Calculated properties

| Formula | Space group | Case | Method | Atomic volume [A^3/atom] |
|---|---|---|---|---|
| SrFeCoSi₂ | I4̄m2 | biaxially strained by +0.75% in the (001) plane | PET-OMat-S (machine-learned potential) | 17.0 |
| W₃Ti | P4/mmm | - | PBEsol | 15.5 |